trigonal ordered In0.5Ga0.5Bi (space group P3m1) by r²SCAN (remark: without LO-TO splitting) → highest-frequency Γ mode without LO–TO splitting 176 1/cm
monoclinic C2H8FN4O4P (space group Cc), at 1.5 GPa by r²SCAN+D3(BJ) (remark: without LO-TO splitting) → highest-frequency Γ mode without LO–TO splitting 3631 1/cm
Ta2Nb4As3N3 (space group Cm) by PET-OMAD-S (machine-learned potential) (remark: without LO-TO splitting) → highest-frequency Γ mode without LO–TO splitting 493 1/cm
tetragonal Au4Zn5 (space group I4/mmm) by PET-OMat-S (machine-learned potential) (remark: without LO-TO splitting) → highest-frequency Γ mode without LO–TO splitting 145 1/cm
tetragonal LaO4ScSr (space group I4mm) by r²SCAN (remark: without LO-TO splitting) → highest-frequency Γ mode without LO–TO splitting 624 1/cm
tetragonal Pd2W3 (space group I4/mmm) by PET-OMAD-S (machine-learned potential) (remark: without LO-TO splitting) → highest-frequency Γ mode without LO–TO splitting 196 1/cm
Ba3Ga2Ge2 (space group Immm) by GGA-PBEsol (remark: without LO-TO splitting) → highest-frequency Γ mode without LO–TO splitting 234 1/cm
KHBr2 (space group R-3m) by BEEF-vdW (remark: without LO-TO splitting) → highest-frequency Γ mode without LO–TO splitting 684 1/cm
tetragonal CuPt2Ta (space group P4/mmm) by PET-OMat-S (machine-learned potential) (remark: without LO-TO splitting) → highest-frequency Γ mode without LO–TO splitting 193 1/cm
C14H18Br2At2N2 (space group P-1) by GGA-PBEsol (remark: without LO-TO splitting) → highest-frequency Γ mode without LO–TO splitting 3101 1/cm
monoclinic Au2B2S2SeTe (space group C2) by GGA-PBEsol (remark: without LO-TO splitting) → highest-frequency Γ mode without LO–TO splitting 661 1/cm
PbTaNO2 (space group P4/mmm) by GGA-PBEsol (remark: without LO-TO splitting) → highest-frequency Γ mode without LO–TO splitting 577 1/cm
rhombohedral Cr2NiO6Sn (space group R3) by SevenNet-0 (machine-learned potential) (remark: without LO-TO splitting) → highest-frequency Γ mode without LO–TO splitting 602 1/cm
Na2MgSnS4 (space group I-42m) by BLYP+D3 (remark: without LO-TO splitting) → highest-frequency Γ mode without LO–TO splitting 372 1/cm
tetragonal CoCrPPt4 (space group P4/mmm) by PET-OMat-S (machine-learned potential) (remark: without LO-TO splitting) → highest-frequency Γ mode without LO–TO splitting 339 1/cm
tetragonal GaPbSiY (space group P4/mmm) by SevenNet-l3i5 (machine-learned potential) (remark: without LO-TO splitting) → highest-frequency Γ mode without LO–TO splitting 256 1/cm